{"compound": "ScTiN(100) surface", "space_group": "Pnma, no. 62", "system": "10.6 Å film", "method": "hybrid DFT (HSE06)", "remark": "doubtful: it includes the strain energy of another functional's geometry", "surface energy σ [J m-2]": 1.7}
{"compound": "Nb7Mo", "space_group": "I4/mmm", "system": "(100) surface, 11.5 Å film", "method": "DFT (r2SCAN)", "surface energy σ [J m-2]": 2.3}
{"compound": "Ti₂InN(112̄0) surface", "space_group": "R3m, no. 160", "system": "9.1 Å film", "method": "PET-MAD-S 1.6 (machine-learned potential)", "surface energy σ [J m-2]": 2.0}
{"compound": "Ca3Pd2Ag", "space_group": "P4/mmm", "system": "(110) surface, 7.5 Å film", "method": "HISS", "remark": "doubtful: it includes the strain energy of another functional's geometry", "surface energy σ [J m-2]": 0.7}
{"compound": "Hf2CuGa2", "space_group": "P4/mbm", "system": "(100) surface, 6.3 Å film", "method": "PET-OMAD-S (machine-learned potential)", "surface energy σ [J m-2]": 2.0}
{"compound": "BiMnO3", "space_group": "Pnma", "system": "(100) surface, 5.6 Å film", "method": "CHGNet 0.3.0 (machine-learned potential)", "surface energy σ [J m-2]": 0.3}
{"compound": "CdSnZnO₃(010) surface", "space_group": "P2₁/m, no. 11", "system": "8.8 Å film", "method": "DFT-PBEsol", "surface energy σ [J m-2]": 0.6}
{"compound": "Ru₂PtNiAl₄(110) surface", "space_group": "P4/mmm, no. 123", "system": "6.4 Å film", "method": "vdW-DF3-opt1", "remark": "doubtful: it includes the strain energy of another functional's geometry", "surface energy σ [J m-2]": 2.1}
{"compound": "CaPd2NiGa4", "space_group": "R-3m", "system": "(10-10) surface, 6.0 Å film", "method": "DFT-PBEsol", "surface energy σ [J m-2]": 1.3}
{"compound": "YPd3Au4", "space_group": "I4/mmm", "system": "(100) surface, 6.1 Å film", "method": "HSE12", "remark": "doubtful: it includes the strain energy of another functional's geometry", "surface energy σ [J m-2]": 1.2}
{"compound": "ZrTiMn₄(101̄0) surface", "space_group": "P3̄m1, no. 164", "system": "12.4 Å film", "method": "DFT (r2SCAN)", "remark": "doubtful: it includes the strain energy of another functional's geometry", "surface energy σ [J m-2]": 2.6}
{"compound": "LaSbP₂(010) surface", "space_group": "Cm, no. 8", "system": "7.9 Å film", "method": "DFT (r2SCAN)", "remark": "doubtful: the cells may differ in a second way, such as a distortion that only some of them made, so their differences needn't come from the stated change", "surface energy σ [J m-2]": 0.8}
{"compound": "LaAgInGa(110) surface", "space_group": "F4̄3m, no. 216", "system": "5.0 Å film", "method": "r²SCAN+rVV10", "surface energy σ [J m-2]": 0.9}
{"compound": "ScZrSnC(112̄0) surface", "space_group": "P6̄m2, no. 187", "system": "5.0 Å film", "method": "HSE03", "remark": "doubtful: it includes the strain energy of another functional's geometry", "surface energy σ [J m-2]": 1.9}
{"compound": "Sc2ZrGa2", "space_group": "P4/mbm", "system": "(101) surface, 12.3 Å film", "method": "DFT (LDA)", "remark": "doubtful: it includes the strain energy of another functional's geometry", "surface energy σ [J m-2]": 1.6}
{"compound": "SrPtGa(112̄0) surface", "space_group": "P6̄m2, no. 187", "system": "6.5 Å film", "method": "DFT (r2SCAN)", "surface energy σ [J m-2]": 1.0}